Computed values

We ran transition-state theory on r2SCAN+rVV10 on the reaction O-H* + Si(nPr)(OMe)3 → O-Si(nPr)(OMe)2* + MeOH (Si(nPr)(OMe)3 = trimethoxy(propyl)silane) on amorphous Ta2O5 with 4.7 OH per nm² (1.27 nm² cell, gas at 10 Pa) (remark: this method missed its lab check on sticking probabilities; one patch of a glass that a learned potential made; other bonds change too; the saddle may be that of another motion; the slab has a lower form) and found that its log10 of the net rate per site in s⁻¹ at 150 °C, ignoring competing reactions is -0.2, its log10 of the net rate per site in s⁻¹ at 250 °C, ignoring competing reactions is -0.4, its log10 of the net rate per site in s⁻¹ at 350 °C, ignoring competing reactions is -1.1 and its log10 of the net rate per site in s⁻¹ at 450 °C, ignoring competing reactions is -1.5.

We ran HSE06 on r2SCAN+rVV10 geometries on sphalerite-type GaN with Mg and Si occupying 25% and 25% of the cation sublattice, respectively (σ = 0, single SQS configuration, Ga24Mg12Si12N48) (remark: this method missed its lab check) and found that its calculated band-gap energy (counting any defect levels) is 3.12 eV.

When the extrinsic stacking fault on (0001) in AlN (P63mc) is calculated with PBEsol on r2SCAN geometries (remark: not checked against measurements), the fault energy per unit area is 294 mJ/m².

When an O atom (bonded to 2 In and 1 Ga at 1.89 to 2.15 Å) in amorphous InGaZnO4 of low density (4.75 g/cm³) (defect-free, quenched sample 6) is calculated with HSE06 on r2SCAN geometries (remark: such values missed their lab check; a learned potential made the glass), the ¹⁷O quadrupole coupling constant (C_Q) is 5.63 MHz.

We ran r2SCAN+rVV10 on monoclinic Sr:ZrO2 (space group P21/c) with 6.25% Sr on the cation sublattice, 3.12% compensating vacancies on the O sublattice and sequential dopant filling of adjacent cation layers perpendicular to the polar phase's c axis (fully relaxed Zr30Sr2O62 supercell) and found that its orientationally averaged static dielectric constant, clamped cell is 19.4, its smallest principal component of the clamped static dielectric tensor is 16.7, its second-largest principal static permittivity at constant strain is 20.0 and its maximum principal value of the clamped static dielectric tensor (constant strain) is 21.5.

We ran LDA on wurtzite GaN alloyed with Be and Si at 12.5% and 12.5% of the cation sites, respectively (σ = 0, single SQS configuration, Ga36Be6Si6N48) (remark: the same calculation in r2SCAN+rVV10 missed its lab check) and found that its in-plane optical dielectric constant (perpendicular to c) is 5.43 and its ε_∞,∥ is 5.64.

We ran r2SCAN+rVV10 on ClF3 on the clean rutile SnO2(110) surface (adsorbed as the whole molecule, 0.78 per square nanometre) (remark: not checked against measurements; depends on the slab's thickness; at best metastable, as a reacted form is lower in r2SCAN+rVV10) and found that its E_ads (negative for stable adsorption) is -1.13 eV.

When the etch step (*Si)2SiF2 → the surface without it + SiF2(g) (SiF2 leaving; once the site has reacted with 1 F2) on Si0.5Ge0.5(100)(2×1) with two F per dimer (one on each atom) (Si site with initial bond lengths Si–F 1.59 and 1.59 Å, Si–Si 2.34 and 2.34 Å, cleavage of the 2.34 Å bond, 1.22 nm² surface cell) is calculated with r2SCAN+rVV10 (remark: one random arrangement of the alloy), the outward dipole difference per cell, μ_final − μ_initial, between the surfaces after and before the step, with any gaseous product desorbed is 0.05 e Å.